Sc2PSb in P63/mmc, hexagonal
functional: LDA
elastic constant C33: 145.9 GPa
elastic constant C44: 82.18 GPa
Poisson's ratio (Hill average): 0.301
longitudinal speed of sound in a polycrystal: 5.447 km/s
transverse speed of sound in a polycrystal: 2.906 km/s
elastic Debye temperature: 353.0 K

C8H12N4 in P-1, triclinic, +2.4% uniaxial deformation along [001], cell otherwise fixed
functional: HSE06+D3
remark: doubtful
hole mass (harmonic mean over directions): 8.788 m_e

SrMoO3 in Imma, +0.75% uniaxial strain along [001]
functional: GGA-PBEsol
longest distance from Mo to its first shell of neighbours: 1.979 Å
mean transverse strain: -0.267 %

CBrN in R3m
functional: rVV10
hole mass (harmonic mean over directions): 1.572 m_e
shear modulus (Hill average): 6.88 GPa
Young's modulus (Hill average): 17.71 GPa
elastic constant C11: 15.79 GPa
elastic constant C12: 6.17 GPa

Hf3ZrFe4 in P4/mmm, tetragonal, sheared by +2.25% between the [110] and [001] axes
functional: PET-OMat-S (machine-learned potential)
energy relative to the unstrained cell: 1.527 meV/atom
shear stress: 1.394 GPa

Ga2TeS in P4/mmm, tetragonal, at 2 GPa
functional: r²SCAN
lattice constant a: 3.907 Å
lattice constant c: 5.534 Å
density: 5.881 g/cm³
mean distance to the nearest neighbour: 2.762 Å
shortest distance from S to its first shell of neighbours: 2.762 Å
longest distance from S to its first shell of neighbours: 2.767 Å

Au6Al in R-3, rhombohedral
functional: optB86b-vdW
volume: 17 Å³/atom

VCr in Imma, orthorhombic
functional: r²SCAN
transverse speed of sound in a polycrystal: 3.269 km/s
elastic Debye temperature: 475.9 K